Task: estimate the HSE06 on r2SCAN geometries result for an O atom (bonded to 1 In, 1 Ga and 2 Zn; 3.01 Å from the defect) at an O vacancy holding one H (charge +1; as H on metal; the missing O was bonded to 1 In, 1 Ga and 1 Zn; nearest metals In at 1.9 Å, Ga at 2.3 Å, Zn at 2.4 Å, In at 2.8 Å and In at 3.4 Å) in am-InGaZnO$_4$ (remark: such values missed their lab check; a learned potential made the glass).
Answer: C_Q(¹⁷O) -1.69 MHz